Computed values

At the PBEsol+D3 level, AgZn<sub>2</sub>I<sub>5</sub> in P1 (pressure: 4.5 GPa) shows an atomic volume of 27.8 Å^3/atom.
At the GGA-PBEsol level, Ca<sub>2</sub>Au<sub>3</sub>Ga in Pmm2 shows a formation energy of -0.69 eV per atom.
According to GGA-PBEsol, Al<sub>2</sub>CoRh<sub>3</sub>Ni<sub>2</sub> in Fmmm has an atomic volume of 12.2 Å^3/atom.
According to GGA-PBEsol, CoMn<sub>8</sub> in I4/mmm (remark: not the ground state; doubtful) has a wavenumber of the lowest-lying optical phonon at the Brillouin zone centre (negative if imaginary) of 125.0 1/cm.
According to BEEF-vdW, Hg<sub>3</sub>ZnS<sub>2</sub>Te<sub>2</sub> in Pmm2 (remark: doubtful: the result may have an error that comes from the set-up or the analysis) has a wavenumber of the lowest-lying optical phonon at the Brillouin zone centre (negative if imaginary) of -30.66 1/cm.
According to HISS, CaInSiH in P3m1 has an electron effective mass of 0.26 m₀.
At the r²SCAN level, Ag<sub>2</sub>GaBO<sub>4</sub> in I-4 (under biaxial strain of +1.5% in the (001) plane) shows a wavenumber of the lowest-lying optical phonon at the Brillouin zone centre (negative if imaginary) of 64.99 1/cm.
According to r²SCAN, Mn<sub>2</sub>Co<sub>2</sub>HfZrSi<sub>4</sub> in C222 has a theoretical density of 7.437 g/cc, an average nearest-neighbor distance of 2.371 Å, an a-axis length of 5.440 Å, a b lattice parameter of 9.202 Å, a lattice parameter c of 5.440 Å and a Co–neighbour distance averaged over the 4 closest atoms of 2.223 Å.
At the r²SCAN level, SrTiF<sub>5</sub> in C2/c (pressure: 4.5 GPa) shows a theoretical density of 4.196 g/cc, an average nearest-neighbor distance of 2.006 Å, a shortest Sr nearest-neighbour distance of 2.400 Å, a distance from strontium to the furthest atom in its first coordination sphere of 2.576 Å and a relative volume change of -21.12 %.
According to r²SCAN+SOC, Ca<sub>2</sub>Al<sub>2</sub>In in Immm has a formation energy of -0.32 eV per atom.
According to HSEsol, Sc<sub>6</sub>Al<sub>2</sub>NO in Fm-3m has an atomic volume of 16.4 Å^3/atom.
According to r²SCAN, BaCaMg in I4mm (on the lattice of BaCaZn) has a D(E) averaged from about 0.2 eV below to about 0.2 eV above E<sub>F</sub> of 1.059 states/eV per atom, a ⟨v<sub>F</sub>⟩ of 3.368 10⁵ m/s, a direction-averaged Drude plasma frequency of 3.399 eV, a Drude plasma frequency for light polarized in the basal plane of 3.453 eV, a ħω_p,c of 3.289 eV and a mean ρ<sub>0</sub> × λ over crystal directions of 18.14 10⁻¹⁶ Ω m².
According to OFR2, YScCu in I4mm has an atomic volume of 21.9 Å^3/atom.
At the PET-OMAD-S (machine-learned potential) level, Mg3SnO in Pm-3m shows a wavenumber of the lowest-lying optical phonon at the Brillouin zone centre (negative if imaginary) of 155.1 1/cm.
According to DFT-LDA, Heusler TiPd<sub>2</sub>Sn in Fm-3m has an atomic volume of 15.9 Å^3/atom.
According to r²SCAN+rVV10, Cu<sub>2</sub>RuBr<sub>6</sub> in R-3 has a formation energy of -0.61 eV per atom.